Simulation summary

When CH3CHOH on CH2CHCHCH2-precovered Mo(110) (1.8 CH2CHCHCH2/nm²) (slab cell with a surface area of 1.12 nm²) is calculated with rev-vdW-DF2, the shortest C-Mo distance (adsorbate C, surface Mo) is 2.27 angstrom, the shortest H-Mo distance (adsorbate H, surface Mo) is 2.11 angstrom, the shortest O-Mo distance (adsorbate O, surface Mo) is 2.25 angstrom, the longest C-H bond length in the adsorbate is 1.14 angstrom, the internal C-C bond length of the adsorbate is 1.53 angstrom and the internal C-O bond length of the adsorbate is 1.51 angstrom.